When NbNi3 deposited on Ge (001) is calculated with DFT-r2SCAN, the interface energy E_int is 0.89 J/m^2.
When hexagonal InN (11-20) grown on cubic GaAs (110) is calculated with r2SCAN+rVV10 with dielectric-dependent hybrid r2SCAN band edges (remark: this method missed its lab check), the valence band offset of the film with respect to the substrate is -0.87 eV and the conduction band offset of the film with respect to the substrate is -1.46 eV. In experiments on the interface of InN with GaAs, the valence band offset is 0.94 eV (in size, (111) face, InN on GaAs(111), type II, photoemission) and the conduction band offset is 1.66 eV (in size, (111) face, InN on GaAs(111), type II, photoemission).
We ran DFT-r2SCAN on YC2 deposited on Ge (001) and found that its interface energy E_int is 0.41 J/m^2.
When P-3m1 SrMg2As2(10-11) on P63mc CdS(10-10) is calculated with r2SCAN+rVV10, the ideal work of separation is 0.71 J/m^2, the shortest distance across the interface is 2.47 Å and the dipole potential step across the interface is -1.63 eV.
When I4/mmm Y2BiO2(101) on P63mc MgTe(10-10) is calculated with r2SCAN+rVV10, the shortest distance across the interface is 1.95 Å and the dipole potential step across the interface is -2.12 eV.
We ran r2SCAN+rVV10 on P4/nmm LaOCl(001) on Fm-3m Li2S(111) and found that its ideal work of separation is 0.23 J/m^2, its shortest distance across the interface is 2.55 Å and its dipole potential step across the interface is -0.03 eV.
We ran r2SCAN+rVV10 on the orthorhombic Pd2B (010)/rhombohedral BaTiO3 (11-20) interface (remark: this method failed a lab check: work of separation) and found that its ideal work of separation is 1.31 J/m^2.
We ran r2SCAN+rVV10 on the cubic SrZrO3 (100)/monoclinic Al2O3 (100) interface and found that its ideal work of separation is 2.00 J/m^2, its shortest distance across the interface is 1.93 Å and its dipole potential step across the interface is -1.61 eV.
When a SnSe2/HfS2 van der Waals heterostructure is calculated with HSE06 with r2SCAN's spin-orbit shift, the calculated bandgap of the bottom layer is 2.007 eV and the calculated bandgap of the top layer is 1.452 eV.
We ran DFT-r2SCAN on crystalline TiW in contact with amorphous HfO2 (remark: a learned potential made the glass) and found that its electrode work function (WF) after interface cleavage is 4.524 eV and its unrelaxed work of separation is 4.008 J/m^2.
We ran DFT-r2SCAN on TaSi2 deposited on Si (110), with interfacial Ba and found that its interface energy E_int is 1.60 J/m^2.
When the Al (111)–BeAl2O4 (100) interface is calculated with r2SCAN+rVV10 with HSE06 band edges, the electron injection barrier is 4.09 eV.
When Zn_Ga substitutional defect at the interface between Pt(001) and GaAs(001) (1.56 × 10¹⁴ atoms per square centimeter) is calculated with DFT-HSE06 (remark: a coarse k-mesh; an idealized interface; the same calculation in r2SCAN failed its lab check on Si and Ge), the n-type SBH modulation by the interfacial dopant, relative to the undoped contact is 0.37 eV.
When an amorphous Al0.9Nd0.1O1.09N0.27 gate dielectric on SiGe is calculated with dielectric-dependent PBE0 (remark: a learned potential made the glass; this method failed its lab check; 4f levels left out), the calculated insulator band gap is 5.747 eV.
We ran r2SCAN with HSE06 band edges on RuO2 deposited on ZnSe (001) (remark: this method failed a lab check: a barrier's change between two contacts on one III–V crystal; this method failed a lab check: a barrier's change between two nitrides or other such compounds on Si or Ge) and found that its electron injection barrier is 1.92 eV and its hole injection barrier is 0.37 eV.
When Rh2Sb deposited on Ge (111) is calculated with DFT-r2SCAN, the interface energy E_int is 0.00 J/m^2.